Relaxed structures from a DFT study of Al on Zr's site next to Y on Zr's site in HfZrO4 (Pc)

They can include metastable forms and reference structures, such as a clean host or a free molecule. Learned potentials proposed many of the starting structures, and made any amorphous part.

A periodic cell (AlHf24O96YZr22), relaxed in HSE06:
144
Lattice="-5.2703 -10.0914 5.0721 -5.2277 5.0457 -10.1443 5.2845 -5.0457 -10.1443" pbc="T T T"
Zr -0.113 -1.186 -17.744
O -1.367 -4.839 -16.456
O -1.373 0.18 -16.479
O -0.692 -2.213 -15.942
Hf -2.361 -6.179 -15.26
Hf 0.23 -3.896 -15.158
Hf -2.394 -1.185 -15.223
O -3.77 -0.186 -13.952
O -3.718 -5.236 -13.95
O -1.165 0.171 -13.942
O -1.087 -4.925 -13.838
O -1.526 -7.332 -13.557
O -4.484 -7.831 -13.48
O -4.514 -2.894 -13.42
O 0.745 -2.827 -13.399
O -1.886 -2.189 -13.422
Zr -5.371 -6.232 -12.666
Zr -2.728 -3.863 -12.676
Zr 2.506 -3.869 -12.681
Zr -0.116 -1.171 -12.669
Zr -2.748 1.174 -12.678
Y -2.741 -8.963 -12.62
Al -0.3 -6 -12.344
O 1.138 -5.24 -11.501
O -4.007 -5.234 -11.395
O -1.403 -4.862 -11.363
O 3.839 -4.896 -11.402
O -3.993 -0.185 -11.404
O -1.382 0.189 -11.4
O -4.039 -10.322 -11.349
O -1.296 -9.972 -11.329
O -5.955 -7.245 -10.877
O -0.733 -7.207 -10.922
O -3.32 -2.849 -10.881
O -5.941 -2.206 -10.868
O -0.695 -2.187 -10.864
O -3.341 2.203 -10.88
O 1.931 -2.879 -10.841
O -3.361 -7.881 -10.738
Hf 0.178 -8.9 -10.156
Hf 2.794 -6.22 -10.162
Hf -2.428 -11.288 -10.12
Hf -5.055 -8.922 -10.119
Hf -2.448 -6.23 -10.085
Hf -5.05 -3.88 -10.136
Hf 0.196 -3.86 -10.134
Hf -2.419 -1.175 -10.139
Hf -5.032 1.177 -10.124
O 1.44 -5.221 -8.911
O -6.422 -4.874 -8.869
O 4.056 -4.847 -8.876
O -3.792 -0.175 -8.888
O -6.441 0.186 -8.871
O -1.159 0.18 -8.873
O -3.797 -10.272 -8.847
O -1.178 -9.897 -8.841
O -3.809 -5.219 -8.841
O -1.178 -4.853 -8.838
O -1.887 -12.282 -8.35
O 0.718 -7.892 -8.356
O 3.342 -7.221 -8.378
O -4.522 -2.86 -8.353
O -7.168 -2.182 -8.376
O -4.554 -7.938 -8.283
O -7.169 -7.234 -8.347
O -1.905 -7.219 -8.306
O 0.726 -2.863 -8.335
O -1.911 -2.176 -8.329
O -4.546 2.16 -8.337
Zr -0.137 -11.273 -7.602
Zr -2.761 -8.913 -7.584
Zr 2.485 -8.893 -7.619
Zr -5.405 -6.252 -7.596
Zr -0.148 -6.227 -7.583
Zr 2.493 -3.866 -7.613
Zr -8.023 -3.849 -7.602
Zr -2.772 -3.846 -7.574
Zr -5.385 -1.175 -7.633
Zr -0.136 -1.184 -7.597
Zr -2.772 1.187 -7.582
O -9.301 -5.209 -6.354
O -4.043 -0.19 -6.355
O -4.014 -10.279 -6.312
O 1.246 -10.275 -6.338
O -1.388 -9.908 -6.311
O -4.051 -5.241 -6.304
O 1.229 -5.224 -6.346
O -6.668 -4.871 -6.329
O -1.42 -4.86 -6.293
O -1.392 0.18 -6.33
O -6.019 -2.223 -5.943
O -0.726 -12.298 -5.821
O -3.325 -7.884 -5.778
O 1.902 -7.89 -5.82
O -5.983 -7.253 -5.805
O -0.72 -7.224 -5.763
O 1.92 -2.858 -5.793
O -8.581 -2.838 -5.79
O -3.402 -2.835 -5.773
O -0.716 -2.208 -5.804
O -3.341 2.193 -5.808
Hf 0.194 -13.957 -5.056
Hf -2.437 -11.28 -5.059
Hf -5.06 -8.909 -5.069
Hf 0.192 -8.918 -5.078
Hf -5.149 -3.879 -5.146
Hf 0.195 -3.87 -5.073
Hf -2.457 -1.159 -5.081
Hf -7.706 -6.235 -5.043
Hf -2.456 -6.196 -5.025
O -3.675 -0.031 -3.901
O -3.806 -10.254 -3.794
O -1.167 -9.912 -3.797
O -9.155 -5.306 -3.843
O -6.374 -4.949 -3.833
O -3.786 -4.944 -3.778
O -1.135 -4.887 -3.771
O -1.126 0.137 -3.793
O -5.353 -2.395 -3.378
O -1.92 -12.263 -3.257
O -4.511 -7.853 -3.309
O -7.182 -7.229 -3.251
O 0.683 -2.871 -3.269
O -2.044 -2.193 -3.277
O -1.935 -7.189 -3.233
Zr -2.766 -8.91 -2.527
Zr -0.103 -6.263 -2.524
Zr -5.393 -6.236 -2.491
Zr -0.146 -1.186 -2.52
Zr -2.619 -3.9 -2.424
O -4.034 -10.279 -1.262
O -1.41 -9.903 -1.253
O -3.988 -5.231 -1.26
O -1.354 -4.899 -1.227
O -3.4 -2.842 -0.78
O -0.778 -2.249 -0.774
O -3.353 -7.908 -0.739
O -5.979 -7.283 -0.735
Hf -2.45 -11.27 0
Hf -5.077 -8.939 0.011
Hf -2.462 -6.25 0.014
O -3.803 -10.268 1.268
O -3.838 -5.207 1.258
O -4.548 -7.901 1.794

A periodic cell (AlHf24O96YZr22, charge -2), relaxed in HSE06:
144
Lattice="-5.2703 -10.0914 5.0721 -5.2277 5.0457 -10.1443 5.2845 -5.0457 -10.1443" pbc="T T T"
Zr -0.118 -1.2 -17.746
O -1.369 0.194 -16.495
O -1.38 -4.856 -16.441
O -0.671 -2.208 -15.971
Hf 0.234 -3.923 -15.165
Hf -2.387 -1.174 -15.235
Hf -2.358 -6.224 -15.129
O -3.838 -5.284 -13.979
O -3.781 -0.158 -13.982
O -1.161 0.248 -13.959
O -0.949 -5.074 -13.909
O -4.575 -2.824 -13.454
O -1.83 -2.084 -13.497
O -4.541 -7.937 -13.371
O 0.75 -2.833 -13.416
O -1.891 -7.236 -13.324
Zr -2.751 -8.916 -12.65
Zr -5.362 -6.208 -12.676
Zr 2.519 -3.884 -12.684
Zr -0.135 -1.175 -12.701
Zr -2.739 1.181 -12.692
Y -2.675 -3.862 -12.641
Al -0.313 -6.358 -12.495
O 1.199 -5.333 -11.548
O -4.028 -10.278 -11.395
O -1.402 -9.947 -11.39
O -1.308 -5.014 -11.371
O 3.883 -4.864 -11.406
O -4.003 -0.183 -11.43
O -1.374 0.182 -11.404
O -4.036 -5.271 -11.343
O -0.698 -7.303 -10.883
O -5.946 -7.23 -10.857
O 1.923 -2.901 -10.856
O -0.735 -2.259 -10.928
O -5.955 -2.18 -10.874
O -3.327 2.201 -10.889
O -3.315 -7.924 -10.838
O -3.352 -2.844 -10.725
Hf 2.81 -6.221 -10.181
Hf 0.193 -3.964 -10.228
Hf -5.057 1.169 -10.162
Hf -2.443 -11.29 -10.132
Hf -5.056 -8.903 -10.147
Hf 0.184 -8.925 -10.126
Hf -2.433 -6.235 -10.128
Hf -5.052 -3.862 -10.122
Hf -2.417 -1.181 -10.131
O -3.806 -10.263 -8.869
O -1.181 -9.914 -8.86
O 1.433 -5.239 -8.936
O -6.414 -4.863 -8.854
O -1.185 -4.859 -8.865
O 4.063 -4.871 -8.889
O -3.812 -0.179 -8.902
O -6.438 0.191 -8.875
O -1.164 0.168 -8.879
O -3.799 -5.228 -8.832
O 0.716 -2.876 -8.37
O -7.167 -2.174 -8.362
O -4.534 2.18 -8.376
O -1.891 -12.279 -8.347
O -4.531 -7.903 -8.321
O 0.707 -7.922 -8.319
O -7.156 -7.208 -8.322
O -1.907 -7.235 -8.332
O 3.331 -7.215 -8.344
O -4.555 -2.875 -8.283
O -1.913 -2.157 -8.304
Zr -0.127 -11.268 -7.592
Zr -2.771 -8.911 -7.59
Zr 2.487 -8.909 -7.592
Zr -5.382 -6.211 -7.574
Zr -0.156 -6.234 -7.601
Zr 2.476 -3.864 -7.637
Zr -7.994 -3.842 -7.573
Zr -2.776 -3.85 -7.586
Zr -5.408 -1.176 -7.606
Zr -0.119 -1.203 -7.605
Zr -2.778 1.177 -7.605
O 1.222 -5.215 -6.373
O -4.033 -0.196 -6.373
O -4.023 -10.287 -6.315
O 1.226 -10.257 -6.343
O -1.41 -9.921 -6.321
O -9.275 -5.216 -6.317
O -4.036 -5.204 -6.282
O -6.657 -4.868 -6.306
O -1.406 -4.859 -6.33
O -1.383 0.199 -6.333
O -3.34 2.212 -5.856
O -0.713 -12.288 -5.786
O -3.343 -7.89 -5.789
O 1.91 -7.887 -5.8
O -5.965 -7.242 -5.783
O -0.734 -7.232 -5.8
O 1.934 -2.85 -5.816
O -3.321 -2.848 -5.754
O -5.984 -2.216 -5.839
O -0.673 -2.193 -5.807
O -8.578 -2.849 -5.747
Hf -2.454 -11.29 -5.067
Hf -5.068 -8.92 -5.066
Hf 0.189 -8.915 -5.059
Hf -7.695 -6.222 -5.06
Hf -2.457 -6.193 -5.052
Hf 0.195 -3.878 -5.08
Hf -2.407 -1.158 -5.071
Hf 0.192 -13.958 -5.049
Hf -5.065 -3.792 -4.987
O -3.596 0.021 -3.961
O -3.818 -10.27 -3.797
O -1.214 -9.9 -3.8
O -9.074 -5.231 -3.798
O -3.824 -5.156 -3.767
O -6.444 -4.865 -3.781
O -1.188 -4.856 -3.817
O -1.079 0.153 -3.795
O -1.921 -12.265 -3.264
O -4.551 -7.906 -3.269
O -7.172 -7.234 -3.27
O -1.962 -7.197 -3.255
O 0.729 -2.858 -3.291
O -1.896 -2.159 -3.26
O -4.588 -2.706 -3.201
Zr -2.775 -8.906 -2.53
Zr -5.412 -6.232 -2.514
Zr -0.16 -6.222 -2.549
Zr -2.829 -3.776 -2.507
Zr -0.11 -1.182 -2.523
O -4.027 -10.273 -1.253
O -1.41 -9.9 -1.253
O -1.421 -4.84 -1.269
O -4.057 -5.229 -1.248
O -3.344 -7.889 -0.73
O -5.969 -7.242 -0.712
O -3.331 -2.899 -0.663
O -0.723 -2.192 -0.732
Hf -2.44 -11.269 0.01
Hf -5.059 -8.914 0.014
Hf -2.456 -6.201 -0.013
O -3.776 -10.249 1.283
O -3.829 -5.234 1.276
O -4.546 -7.906 1.829

A periodic cell (AlHf24O96YZr22), relaxed in DD-r2SCAN (20.5% exact exchange):
144
Lattice="-5.2573 -10.0683 5.0593 -5.2122 5.0342 -10.1186 5.2723 -5.0342 -10.1186" pbc="T T T"
Zr -0.112 -1.182 -17.699
O -1.355 -4.825 -16.414
O -1.362 0.184 -16.436
O -0.688 -2.203 -15.888
Hf -2.351 -6.162 -15.219
Hf -2.39 -1.178 -15.184
Hf 0.229 -3.889 -15.12
O -3.712 -5.235 -13.912
O -3.769 -0.193 -13.918
O -1.171 0.179 -13.909
O -1.087 -4.91 -13.807
O -1.507 -7.302 -13.502
O -4.484 -7.824 -13.434
O -4.511 -2.9 -13.373
O 0.735 -2.83 -13.354
O -1.89 -2.173 -13.378
Y -2.733 -8.939 -12.592
Zr -5.356 -6.214 -12.633
Zr -2.719 -3.855 -12.642
Zr 2.499 -3.862 -12.65
Zr -0.116 -1.167 -12.638
Zr -2.741 1.172 -12.646
Al -0.297 -5.991 -12.312
O 1.14 -5.235 -11.472
O -3.988 -5.225 -11.363
O 3.837 -4.879 -11.372
O -3.977 -0.187 -11.374
O -1.372 0.192 -11.37
O -4.022 -10.3 -11.321
O -1.287 -9.944 -11.302
O -1.391 -4.851 -11.338
O -0.727 -7.187 -10.885
O -5.936 -7.223 -10.835
O 1.928 -2.878 -10.8
O -3.308 -2.846 -10.839
O -5.923 -2.195 -10.826
O -0.692 -2.179 -10.824
O -3.33 2.196 -10.841
O -3.347 -7.867 -10.698
Hf -2.423 -11.259 -10.096
Hf -5.044 -8.904 -10.094
Hf 0.175 -8.88 -10.127
Hf -2.443 -6.212 -10.059
Hf 2.785 -6.201 -10.136
Hf -5.038 -3.872 -10.109
Hf 0.193 -3.854 -10.109
Hf -2.415 -1.169 -10.113
Hf -5.022 1.174 -10.1
O 1.426 -5.217 -8.889
O 4.036 -4.828 -8.856
O -3.792 -0.18 -8.868
O -6.434 0.195 -8.853
O -1.165 0.189 -8.852
O -3.796 -10.254 -8.828
O -1.185 -9.866 -8.822
O -3.809 -5.214 -8.82
O -6.415 -4.853 -8.849
O -1.185 -4.833 -8.82
O -1.891 -12.243 -8.32
O -4.552 -7.93 -8.252
O 0.706 -7.885 -8.321
O -7.159 -7.205 -8.316
O -1.908 -7.191 -8.275
O 3.323 -7.193 -8.346
O -4.52 -2.864 -8.321
O 0.713 -2.867 -8.303
O -7.159 -2.163 -8.343
O -1.916 -2.159 -8.297
O -4.543 2.147 -8.307
Zr -0.138 -11.244 -7.583
Zr -2.755 -8.893 -7.566
Zr 2.478 -8.874 -7.598
Zr -5.392 -6.235 -7.577
Zr -0.148 -6.209 -7.564
Zr 2.485 -3.856 -7.593
Zr -8.001 -3.84 -7.582
Zr -2.765 -3.838 -7.555
Zr -5.372 -1.169 -7.616
Zr -0.137 -1.179 -7.577
Zr -2.764 1.185 -7.564
O -3.997 -10.26 -6.296
O 1.25 -10.256 -6.318
O -1.378 -9.881 -6.295
O -9.27 -5.201 -6.336
O -4.034 -5.23 -6.285
O 1.232 -5.215 -6.328
O -6.644 -4.857 -6.314
O -1.41 -4.846 -6.277
O -4.026 -0.193 -6.339
O -1.383 0.184 -6.313
O -6.002 -2.215 -5.917
O -0.723 -12.265 -5.793
O -3.315 -7.869 -5.751
O 1.898 -7.875 -5.79
O -5.966 -7.232 -5.778
O 1.916 -2.854 -5.765
O -8.554 -2.836 -5.756
O -0.713 -2.198 -5.775
O -3.332 2.186 -5.782
O -0.716 -7.204 -5.734
O -3.39 -2.831 -5.746
Hf -5.05 -8.891 -5.057
Hf 0.19 -8.899 -5.064
Hf -5.135 -3.868 -5.131
Hf 0.191 -3.863 -5.059
Hf -2.454 -1.153 -5.067
Hf 0.19 -13.927 -5.044
Hf -2.433 -11.252 -5.046
Hf -7.689 -6.216 -5.032
Hf -2.452 -6.179 -5.011
O -3.674 -0.035 -3.891
O -3.807 -10.238 -3.787
O -1.174 -9.882 -3.791
O -9.139 -5.299 -3.835
O -6.366 -4.926 -3.827
O -3.788 -4.943 -3.766
O -1.143 -4.867 -3.765
O -1.133 0.146 -3.785
O -5.318 -2.394 -3.361
O -4.51 -7.846 -3.291
O 0.672 -2.875 -3.251
O -2.046 -2.175 -3.258
O -1.926 -12.222 -3.238
O -7.172 -7.199 -3.233
O -1.941 -7.16 -3.213
Zr -2.762 -8.891 -2.521
Zr -5.379 -6.216 -2.488
Zr -0.106 -6.246 -2.518
Zr -0.148 -1.18 -2.515
Zr -2.619 -3.888 -2.418
O -4.018 -10.258 -1.258
O -3.975 -5.22 -1.254
O -1.401 -9.875 -1.249
O -1.349 -4.883 -1.225
O -3.39 -2.839 -0.761
O -0.777 -2.239 -0.76
O -3.343 -7.893 -0.724
O -5.962 -7.26 -0.721
Hf -2.447 -11.24 0.001
Hf -5.067 -8.918 0.012
Hf -2.459 -6.232 0.014
O -3.805 -10.251 1.263
O -3.839 -5.202 1.254
O -4.547 -7.893 1.803

A periodic cell (AlHf24O96YZr22, charge -2), relaxed in DD-r2SCAN (20.5% exact exchange):
144
Lattice="-5.2573 -10.0683 5.0593 -5.2122 5.0342 -10.1186 5.2723 -5.0342 -10.1186" pbc="T T T"
Zr -0.115 -1.199 -17.699
O -1.357 0.195 -16.451
O -1.366 -4.844 -16.398
O -0.666 -2.2 -15.914
Hf -2.382 -1.17 -15.195
Hf -2.351 -6.21 -15.089
Hf 0.233 -3.919 -15.125
O -3.833 -5.281 -13.943
O -0.951 -5.059 -13.874
O -3.782 -0.169 -13.946
O -1.166 0.253 -13.925
O -4.572 -2.833 -13.405
O 0.739 -2.84 -13.369
O -1.837 -2.067 -13.449
O -4.536 -7.932 -13.325
O -1.891 -7.208 -13.274
Zr 2.512 -3.881 -12.65
Zr -0.133 -1.173 -12.667
Zr -2.732 1.174 -12.658
Zr -2.742 -8.897 -12.617
Zr -5.347 -6.196 -12.641
Y -2.663 -3.857 -12.609
Al -0.312 -6.346 -12.457
O 1.201 -5.33 -11.516
O -4.009 -10.26 -11.364
O -1.39 -9.922 -11.358
O 3.88 -4.853 -11.374
O -3.983 -0.19 -11.397
O -1.362 0.183 -11.373
O -4.018 -5.265 -11.313
O -1.297 -5.007 -11.342
O -0.731 -2.254 -10.887
O -3.302 -7.912 -10.795
O -0.692 -7.285 -10.844
O -5.928 -7.212 -10.814
O 1.921 -2.903 -10.813
O -5.935 -2.174 -10.832
O -3.315 2.19 -10.846
O -3.337 -2.847 -10.682
Hf 2.801 -6.208 -10.154
Hf 0.191 -3.959 -10.2
Hf -2.437 -11.265 -10.105
Hf -5.043 -8.888 -10.12
Hf 0.183 -8.91 -10.099
Hf -2.427 -6.221 -10.102
Hf -5.039 -3.859 -10.096
Hf -2.412 -1.179 -10.104
Hf -5.045 1.162 -10.134
O 1.42 -5.238 -8.913
O 4.044 -4.855 -8.867
O -3.81 -0.189 -8.88
O -6.429 0.196 -8.854
O -1.17 0.173 -8.856
O -3.804 -10.249 -8.848
O -1.186 -9.887 -8.839
O -3.797 -5.226 -8.812
O -6.406 -4.847 -8.832
O -1.191 -4.843 -8.845
O -1.895 -12.243 -8.315
O -4.527 -7.899 -8.287
O 0.697 -7.918 -8.285
O -7.146 -7.183 -8.287
O -1.909 -7.21 -8.299
O 3.314 -7.191 -8.309
O -4.551 -2.882 -8.251
O 0.705 -2.883 -8.337
O -7.156 -2.16 -8.331
O -1.916 -2.143 -8.271
O -4.531 2.162 -8.343
Zr -0.127 -11.244 -7.571
Zr -2.762 -8.895 -7.569
Zr 2.48 -8.893 -7.572
Zr -5.368 -6.199 -7.553
Zr -0.154 -6.221 -7.581
Zr 2.469 -3.86 -7.616
Zr -7.972 -3.836 -7.551
Zr -2.768 -3.845 -7.567
Zr -5.394 -1.175 -7.586
Zr -0.119 -1.201 -7.583
Zr -2.77 1.17 -7.584
O 1.226 -5.21 -6.352
O -4.014 -0.203 -6.354
O -4.005 -10.27 -6.297
O 1.233 -10.243 -6.322
O -1.398 -9.898 -6.302
O -9.243 -5.21 -6.298
O -4.018 -5.198 -6.265
O -6.63 -4.855 -6.286
O -1.395 -4.847 -6.312
O -1.373 0.2 -6.314
O -0.709 -12.259 -5.757
O -3.332 -7.878 -5.76
O 1.907 -7.876 -5.77
O -5.947 -7.224 -5.752
O -0.73 -7.214 -5.77
O 1.93 -2.85 -5.786
O -5.968 -2.21 -5.814
O -0.67 -2.186 -5.778
O -3.329 2.201 -5.828
O -8.553 -2.85 -5.715
O -3.31 -2.849 -5.726
Hf -2.449 -11.265 -5.052
Hf -5.056 -8.904 -5.052
Hf 0.192 -3.873 -5.065
Hf -2.404 -1.156 -5.055
Hf 0.189 -13.931 -5.035
Hf 0.188 -8.9 -5.044
Hf -7.676 -6.207 -5.045
Hf -2.452 -6.179 -5.037
Hf -5.055 -3.788 -4.975
O -3.596 0.01 -3.946
O -3.817 -10.257 -3.788
O -1.22 -9.874 -3.791
O -9.059 -5.229 -3.788
O -3.825 -5.153 -3.758
O -6.436 -4.848 -3.772
O -1.197 -4.837 -3.807
O -1.085 0.158 -3.785
O -7.162 -7.208 -3.25
O 0.717 -2.864 -3.27
O -1.926 -12.229 -3.242
O -4.547 -7.901 -3.249
O -1.966 -7.172 -3.235
O -4.585 -2.705 -3.183
O -1.9 -2.145 -3.239
Zr -2.768 -8.889 -2.522
Zr -5.399 -6.219 -2.506
Zr -0.16 -6.209 -2.542
Zr -2.822 -3.771 -2.501
Zr -0.111 -1.18 -2.515
O -1.411 -4.828 -1.264
O -4.011 -10.255 -1.247
O -1.401 -9.876 -1.247
O -4.04 -5.223 -1.243
O -3.334 -7.876 -0.714
O -5.952 -7.224 -0.695
O -0.72 -2.185 -0.715
O -3.32 -2.9 -0.647
Hf -2.437 -11.243 0.013
Hf -5.048 -8.898 0.016
Hf -2.452 -6.187 -0.012
O -3.777 -10.235 1.28
O -3.829 -5.232 1.271
O -4.543 -7.901 1.838

A periodic cell (AlHf24O96YZr22), relaxed in r2SCAN:
144
Lattice="-5.2808 -10.1022 5.078 -5.2348 5.0511 -10.1561 5.2962 -5.0511 -10.1561" pbc="T T T"
Zr -0.111 -1.186 -17.768
O -1.363 -4.838 -16.474
O -1.37 0.186 -16.494
O -0.689 -2.212 -15.944
Hf -2.357 -6.181 -15.278
Hf 0.232 -3.902 -15.179
Hf -2.398 -1.183 -15.244
O -3.72 -5.259 -13.96
O -3.781 -0.196 -13.97
O -1.171 0.183 -13.961
O -1.083 -4.921 -13.86
O -4.506 -7.855 -13.483
O -1.519 -7.316 -13.537
O -4.535 -2.913 -13.423
O 0.736 -2.84 -13.405
O -1.902 -2.177 -13.428
Zr -5.377 -6.235 -12.681
Zr -2.729 -3.867 -12.692
Zr 2.513 -3.874 -12.699
Zr -0.114 -1.17 -12.688
Zr -2.751 1.175 -12.697
Y -2.746 -8.975 -12.642
Al -0.304 -6.015 -12.359
O 1.142 -5.253 -11.516
O -4.042 -10.334 -11.361
O -4.01 -5.243 -11.4
O -1.402 -4.871 -11.379
O 3.851 -4.895 -11.411
O -3.997 -0.188 -11.414
O -1.381 0.193 -11.409
O -1.297 -9.976 -11.34
O -5.962 -7.25 -10.872
O -0.727 -7.214 -10.915
O -3.322 -2.853 -10.878
O -5.949 -2.205 -10.865
O -0.695 -2.19 -10.864
O -3.344 2.206 -10.879
O 1.937 -2.885 -10.837
O -3.362 -7.891 -10.74
Hf 0.176 -8.91 -10.166
Hf 2.798 -6.222 -10.177
Hf 0.196 -3.868 -10.151
Hf -2.424 -1.173 -10.154
Hf -2.432 -11.298 -10.136
Hf -5.064 -8.934 -10.135
Hf -2.453 -6.234 -10.097
Hf -5.06 -3.884 -10.149
Hf -5.042 1.179 -10.14
O -3.807 -10.29 -8.862
O -1.184 -9.896 -8.853
O -3.821 -5.234 -8.852
O 1.437 -5.237 -8.925
O -6.439 -4.866 -8.882
O -1.186 -4.846 -8.853
O 4.059 -4.841 -8.889
O -3.803 -0.183 -8.902
O -6.458 0.199 -8.887
O -1.165 0.192 -8.884
O -1.903 -12.281 -8.352
O 0.705 -7.914 -8.351
O 3.333 -7.214 -8.377
O -4.544 -2.875 -8.353
O -7.195 -2.167 -8.374
O -4.574 -7.958 -8.285
O -7.195 -7.227 -8.346
O -1.922 -7.212 -8.304
O 0.713 -2.879 -8.336
O -1.928 -2.164 -8.329
O -4.568 2.151 -8.338
Zr -0.136 -11.282 -7.613
Zr -2.766 -8.924 -7.596
Zr 2.489 -8.903 -7.63
Zr -5.414 -6.256 -7.608
Zr -0.148 -6.229 -7.596
Zr -8.035 -3.853 -7.614
Zr -2.776 -3.851 -7.585
Zr 2.497 -3.87 -7.625
Zr -5.394 -1.172 -7.647
Zr -0.136 -1.184 -7.608
Zr -2.774 1.189 -7.595
O -9.313 -5.217 -6.358
O -4.047 -0.194 -6.36
O -4.018 -10.295 -6.316
O 1.253 -10.291 -6.337
O -1.387 -9.914 -6.315
O -4.055 -5.25 -6.305
O 1.234 -5.234 -6.35
O -6.676 -4.872 -6.334
O -1.42 -4.862 -6.298
O -1.393 0.185 -6.332
O -6.027 -2.223 -5.935
O -0.726 -12.309 -5.813
O -3.33 -7.894 -5.769
O 1.907 -7.9 -5.809
O -5.992 -7.26 -5.797
O -0.72 -7.232 -5.754
O 1.925 -2.861 -5.785
O -8.591 -2.842 -5.772
O -3.405 -2.839 -5.765
O -0.717 -2.208 -5.795
O -3.346 2.197 -5.803
Hf -5.157 -3.883 -5.152
Hf 0.193 -13.974 -5.066
Hf -2.442 -11.291 -5.066
Hf -5.071 -8.921 -5.078
Hf 0.192 -8.928 -5.086
Hf -7.721 -6.238 -5.054
Hf 0.193 -3.876 -5.081
Hf -2.465 -1.158 -5.088
Hf -2.462 -6.2 -5.033
O -9.176 -5.321 -3.851
O -3.685 -0.035 -3.908
O -3.818 -10.275 -3.801
O -1.172 -9.913 -3.804
O -3.803 -4.964 -3.781
O -6.392 -4.939 -3.84
O -1.144 -4.881 -3.78
O -1.133 0.148 -3.798
O -5.324 -2.409 -3.371
O -4.535 -7.877 -3.302
O 0.672 -2.886 -3.264
O -2.061 -2.18 -3.27
O -1.938 -12.261 -3.249
O -7.209 -7.22 -3.246
O -1.955 -7.182 -3.226
Zr -2.772 -8.921 -2.532
Zr -0.105 -6.267 -2.532
Zr -5.401 -6.237 -2.5
Zr -0.147 -1.185 -2.526
Zr -2.633 -3.901 -2.429
O -4.04 -10.293 -1.26
O -1.411 -9.908 -1.25
O -3.997 -5.238 -1.256
O -1.357 -4.899 -1.228
O -3.403 -2.848 -0.76
O -0.778 -2.246 -0.758
O -3.358 -7.917 -0.724
O -5.987 -7.287 -0.721
Hf -2.458 -11.279 -0.002
Hf -5.089 -8.949 0.009
Hf -2.469 -6.253 0.011
O -3.817 -10.288 1.268
O -3.852 -5.223 1.259
O -4.571 -7.922 1.81
